Crystal & Space group & Theory & ν of the strongest IR band [1/cm] & Band strength A of the most intense IR absorption [km/mol] & IR intensity summed over all modes [km/mol] & Highest polar longitudinal optical phonon frequency [1/cm] \\
\hline
monoclinic Dy2NiMnO6 & P21/c & r²SCAN+U and HSE06 & 464 & 1115 & 8385 & 697 \\
ScAl(BO3)2 & R-3 & DFT-r2SCAN & 1240 & 4899 & 9930 & 1415 \\
Sr2MnGaO5 & Ima2 & r²SCAN+U and HSE06 & 554 & 1188 & 7467 & 735 \\
wurtz-stannite Cu2ZnSiS4 & - & DFT-r2SCAN & 491 & 532 & 2142 & 540 \\
tetragonal CsMnF4 & P4/n & r²SCAN+U and HSE06 & 533 & 550 & 1600 & 687 \\
FeV3(PO4)6 & R3 & r²SCAN+U and HSE06 & 886 & 11752 & 74029 & 1255 \\
LaCuSe2 & P21/c & DFT-r2SCAN & 152 & 119 & 963 & 213 \\
rhombohedral Mg2Pt3O8 & R-3m & DFT-r2SCAN & 579 & 2660 & 6937 & 675 \\
brownmillerite Sr2In2O5 & Ima2 & DFT-r2SCAN & 272 & 913 & 5493 & 658 \\
CuSb6O8(SO4)2 & P-1 & r²SCAN+rVV10 and HSE06 & 1100 & 2420 & 21196 & 1209 \\
trigonal MgZn4S5 & P3m1 & DFT-r2SCAN & 267 & 889 & 2950 & 421 \\
Ba2SiP2 & P21/c & r²SCAN+rVV10 and r²SCAN & 507 & 484 & 2139 & 526 \\
scheelite SrWO4 & - & DFT-r2SCAN & 808 & 1809 & 3532 & 904 \\
monoclinic La3BiO3 & C2/m & DFT-r2SCAN & 281 & 2294 & 8084 & 509 \\
trigonal BaAg2F6 & P-31m & PBEsol+U & 385 & 527 & 1867 & 464 \\
cubic GdNiSb & F-43m & r²SCAN and HSE06 & 165 & 264 & 317 & 180 \\